We ran r2SCAN+rVV10 on the reaction Ru(tmm)(CO)3 → Ru(tmm)(CO)2* + CO (Ru(tmm)(CO)3 = tricarbonyl(trimethylenemethane)ruthenium) on clean amorphous HfO2 (1.19 nm² surface unit cell) (remark: one patch of a glass that a learned potential made) and found that its Bader charge of the reacting O atom at the transition state is -1.26 e, its Bader charge of the reacting Ru atom at the transition state is 0.93 e and its Bader charge of the reacting C atom at the transition state is 1.15 e. When the reaction AlH3(NMe3) → AlH3* + NMe3 (AlH3(NMe3) = trihydrido(trimethylamine)aluminium) on amorphous SiO2 with 4.1 OH/nm² (1.45 nm² surface unit cell) is calculated with r2SCAN+rVV10 (remark: one patch of a glass that a learned potential made; the saddle may be that of another motion; the slab has a lower form), the Bader charge of the reacting O atom at the transition state is -1.51 e, the Bader charge of the reacting Al atom at the transition state is 2.35 e and the Bader charge of the reacting N atom at the transition state is -1.04 e.